Simulation summary

With DFT (r2SCAN), we obtain for cubic zirconium aluminum oxide Zr3AlO [Pm-3m] (remark: the crystal is unstable) an energy given off on taking up solid Mg of 3.38 eV per Mg atom.
With r2SCAN+rVV10 with HSE06 band edges, we obtain for I4/mmm In(001) on I-42d CuAlS2(110), fit 2 (remark: this method failed a lab check: a barrier's change between two metals on one substrate) an electron barrier of 1.68 eV and a hole barrier of 1.45 eV.
Calculations on MnTa on top of amorphous Al2O3 with r2SCAN with HSE06 band edges (remark: a learned potential made the glass; doubtful) yield a hole barrier of 4.37 eV.
With r2SCAN+rVV10, we obtain for TaB2(0001) (P6/mmm)/InF3(0001) (R-3c) a shortest distance across of 1.91 Å and an interface dipole of -0.738 eV.
Calculations on GaP(110) contacted by Er with DFT (r2SCAN) yield an interface energy of -2.22 J/m².
With r2SCAN+rVV10 with HSE06 band edges, we obtain for ZrSSe on HfS2 an electron barrier from the lower sheet into the upper of -0.0775 eV.
Calculations on KMgF3(100) (Pm-3m)/LiCoO2(10-14) (R-3m) with r2SCAN+rVV10 yield a work of separation of 1.67 J/m², a shortest distance across of 2.01 Å and an interface dipole of -0.731 eV.
With r2SCAN+rVV10, we obtain for CaF2(110) (Fm-3m)/GdAlO3(001) (Pnma) a work of separation of 1.29 J/m², a shortest distance across of 2.22 Å and an interface dipole of -1.78 eV.
With r2SCAN+rVV10 with HSE06 band edges, we obtain for a bilayer with PtTeS on top of HfSSe an electron barrier from the lower sheet into the upper of -0.426 eV.
With r2SCAN+rVV10 with HSE06 band edges, we obtain for MgCl2(0001) (P-3m1) grown on Ta2O5(100) (C2/c) a valence offset (film less substrate) of -0.246 eV and a conduction offset (film less substrate) of 2.07 eV.
Calculations on δ-WC with DFT (r2SCAN) yield a shear modulus of 297 GPa and a Young's modulus of 715 GPa. As measured, WC (P-6m2) has a shear modulus of 262 GPa (298 K) and a Young's modulus of 710 GPa.
Calculations on BeAl2O4(010) (Pnma)/Ge(100) (Fd-3m) with r2SCAN+rVV10 yield a work of separation of 0.773 J/m², a shortest distance across of 1.90 Å and an interface dipole of -0.428 eV.
Calculations on Ta2Ni3Zn [P63/mmc] (partner: sapphire(0001)) with DFT (r2SCAN) yield a work of adhesion to sapphire(0001) by r2SCAN of 2.21 J/m² and a wetting ratio with sapphire(0001) by r2SCAN of 0.49.
With DFT-PBEsol, we obtain for hexagonal LuIr3Ga2 intermetallic [P6/mmm] a volume of 16.6 Å³/atom.
With DFT (r2SCAN), we obtain for AgAu on amorphous Al2O3 (remark: a learned potential made the glass; this method failed a lab check: effective work function on HfO₂) an effective work function of 4.36 eV.
Calculations on tetragonal Ni2BeZn intermetallic [P4/mmm] (partner: GaN(10-10)) with DFT (r2SCAN) yield a work of adhesion to GaN(10−10) by r2SCAN of 1.79 J/m² and a wetting ratio with GaN(10−10) by r2SCAN of 0.41.
Calculations on Pd(100) (Fm-3m)/Y2C3(100) (I-43d) with r2SCAN+rVV10 yield a work of separation of 3.47 J/m², a shortest distance across of 2.06 Å and a contact potential of 2.26 eV.
With r2SCAN+rVV10 with HSE06 band edges, we obtain for ZnTe(100) (F-43m) grown on CuCrO2(1-102) (R-3m) a valence offset (film less substrate) of 1.18 eV and a conduction offset (film less substrate) of -0.0480 eV.
Calculations on trigonal Hg4Ti2Hf2MgB4 [P-3m1] with DFT-PBEsol yield a volume of 15.0 Å³/atom.
Calculations on the β-Ga2O3/β-Al0.5In0.25Ga1.25O3 heterojunction, pseudomorphic on β-Ga2O3(001) with a dielectric-dependent hybrid with spin–orbit coupling yield an electron barrier from the first layer into the second of 0.185 eV, a theoretical first layer's gap of 5.04 eV and a theoretical second layer's gap of 5.16 eV.
Calculations on TiO2(100) (P42/mnm)/Ga4GeO8(001) (C2/m), lattice match 2 with r2SCAN+rVV10 yield a work of separation of 1.37 J/m², a shortest distance across of 1.87 Å and an interface dipole of -0.447 eV.
Calculations on MoS2(0001) (R3m) grown on PtS(112) (P42/mmc) with r2SCAN+rVV10 with HSE06 band edges yield a valence offset (film less substrate) of -0.160 eV and a conduction offset (film less substrate) of -0.316 eV.
Calculations on La2O3(0001) (P-3m1)/InSe(0001) (R3m) with r2SCAN+rVV10 yield a work of separation of 0.419 J/m², a shortest distance across of 3.37 Å and an interface dipole of 0.0801 eV.
With DFT (r2SCAN), we obtain for hexagonal Hf5AlSn3 intermetallic [P63/mcm] an energy above competing phases of -13 meV/atom and a states at Fermi level of 0.55 per eV per atom.
Calculations on hexagonal ScNi6In6 intermetallic [P6/mmm] with DFT (r2SCAN) yield a density of 8.65 g/cm³, an energy above competing phases of 77 meV/atom, a cohesive energy of 3.79 eV/atom and a states at Fermi level of 0.58 per eV per atom.
With r2SCAN+rVV10, we obtain for LaMg3(100) (Fm-3m)/SrO(100) (Fm-3m) (remark: this method failed a lab check: work of separation) a work of separation of 1.38 J/m².
Calculations on the NaSb0.75Ta0.25O3/PbTiO3 heterojunction, pseudomorphic on NdGaO3(001) with a dielectric-dependent hybrid with spin–orbit coupling yield a hole barrier from the first layer into the second of -2.06 eV, a theoretical first layer's gap of 4.58 eV and a theoretical second layer's gap of 2.31 eV.
Calculations on orthorhombic palladium oxide PdO2 [Pnnm] with DFT (r2SCAN) yield a formation energy of -0.45 eV/atom.
With r2SCAN+rVV10 with HSE06 band edges, we obtain for ZrO2(100) (P42/nmc) grown on Sr2SnS4(010) (Ama2), lattice match 3 a valence offset (film less substrate) of -0.995 eV and a conduction offset (film less substrate) of 1.11 eV.
Calculations on hexagonal yttrium nickel aluminum silicide Y3NiAl3Si2 [P-62m] with DFT (r2SCAN) yield a formation energy of -0.76 eV/atom.
With r2SCAN+rVV10 with HSE06 band edges, we obtain for F-43m AlP(110) on Pna21 MgSiN2(010) a valence offset (film less substrate) of 1.23 eV and a conduction offset (film less substrate) of -2.10 eV.
With r2SCAN+rVV10, we obtain for Hf3AlN(021) (Cmcm)/Mg3P2(110) (Ia-3) (remark: this method failed a lab check: work of separation) a work of separation of 2.09 J/m².